Computed values

HSE06 run on Ti-Mo compound Ti3Mo5 (Im-3m) (remark: doubtful: it includes the strain energy of another functional's geometry) finished: heat of formation = 0.0 eV/atom
EAM (force field) run on Co-Cu-Fe-Ni compound Co6Cu2FeNi (Amm2) finished: volume = 11 Å³/atom
SOGGA run on Mn-Fe-Co compound Mn5Fe2Co3 (P4/mmm), (100) in-plane biaxial strain of +2% (remark: doubtful: the average over energy may be far from the value at the Fermi level itself, and can even change the other way) finished: DOS within ~0.2 eV of E_F = 0.974 states/eV per atom
WC run on TaAsS (P4/nmm) finished: DOS within ~0.2 eV of E_F = 0.712 states/eV per atom
PET-OMat-S (machine-learned potential) run on Fe7AlN2 (P4/mmm) (remark: without LO-TO splitting) finished: maximum zone-center phonon frequency (no LO-TO splitting) = 657 1/cm
LDA run on cadmium tin telluride Cd4SnTe5 (R-3m) finished: volume = 27 Å³/atom
PBEsol+DMFT run on Fe2In (P-3m1) finished: highest long-lived on-site d-electron moment in the paramagnetic (PM) phase = 2.175 Bohr magnetons, largest instantaneous d-shell moment m_inst = 2.517 Bohr magnetons
mBEEF run on Ba-Pt-Cu compound BaPt3Cu2 (P6/mmm), +2.4% axial strain along [0001] at fixed cross-section finished: DOS within ~0.2 eV of E_F = 0.443 states/eV per atom
MN12-SX run on strontium silver sulfide SrAg2S2 (I41/amd), +1.5% uniaxial deformation along [100] finished: theoretical E_g^dir = 3.168 eV
HSE06 run on VBa2O3H (Immm) finished: theoretical band gap = 3.0 eV
PET-OMat-S (machine-learned potential) run on niobium vanadium boride NbVB2 (P-1) finished: heat of formation = -0.7 eV/atom
HSE06+D3 run on C10H10Cl2CdN6O2 (P-1), under biaxial strain of +2.4% in the (001) plane, other dimensions fixed finished: theoretical E_g^dir = 3.982 eV
LDA run on Ni5Cu3 (Cmmm) finished: DOS within ~0.2 eV of E_F = 1.348 states/eV per atom, spin polarization ratio near the Fermi energy = -39.29 %, highest spin moment of any atom = 0.383 Bohr magnetons
MACE-MPA-0 (machine-learned potential) run on Ta-Hf-Ru compound Ta6HfRu (Cmmm) finished: ΔE relative to the I4/mmm configuration = -21.22 meV atom⁻¹
r2SCAN run on indium mercury sulfide In4HgS3 (P2/c) finished: heat of formation = -0.4 eV/atom
PBEsol run on LuFeZn4 (F-43m) finished: bulk modulus B = 113 GPa